{"compound": "O3≡Si• dangling bond near the SiO₂/Si₀.₇₅Ge₀.₂₅(001) interface, with the Si₀.₇₅Ge₀.₂₅ pseudomorphically strained to Si", "system": "3.6 Å into the amorphous SiO2 from interface 2, total charge 0, reaction: Si-H + NH3 → Si-NH2 + H2", "method": "r²SCAN+rVV10", "remark": "one path at one site in one model; the reactants have a lower arrangement; not checked against measurements", "initial-state energy EIS referenced to the isolated neutral passivated dangling bond and NH₃(g) [eV]": -0.23}
{"compound": "the aqueous cleavage of the Si-H bond of SiH(OH)2-H by OH⁻", "system": "3 further explicit waters, etchant at 1 mol/L, associative path", "method": "LC-ωPBE-D3(BJ)/SMD//B3LYP-D4", "remark": "this method missed its lab check; the change with temperature is unreliable", "log10 of the per-bond transition state theory rate in s⁻¹ at 80 °C in 1 M etchant": 4.3}
{"compound": "α-cristobalite SiO₂(101) at 4.9 NH₂/nm²", "system": "etch step (*O)3SiF + HF(g) → (*O)2SiF2 + *OH (HF breaking the Si-O back bond), simulation cell of 1.63 nm²", "method": "HSE06-D3(BJ)//r²SCAN+rVV10", "remark": "r2SCAN+rVV10 missed its lab check on barriers; the surface is metastable, as it has a lower form", "E(TS) − E(adsorbed reactants) [eV]": 1.53, "ΔETS vs. isolated reactants [eV]": 0.90, "activation energy of the reverse reaction [eV]": 0.68}
{"compound": "adsorbate-free β-Si₃N₄(0001)", "system": "N atom (bonded to 2 C and Zr, and to Si of the surface; one of 3 alike) of intact adsorbed Zr(NEtMe)4, coverage 0.67 × 10¹⁴ cm⁻²", "method": "r²SCAN on r²SCAN+rVV10 geometries", "remark": "the surface is metastable, as it has a lower form; partly dissociated, with a bond stretched by over 18%", "Bader atomic charge q(N) in the electronic ground state [e]": -1.49, "Q_Bader of N (final state, incl. core-hole charge) [e]": -1.31, "gain in QTAIM electron population of the adsorbate due to the core hole (exaggerates the charge transfer)": 0.22, "CLS_max − CLS_min for N 1s over like atoms (initial state) [eV]": 0.09}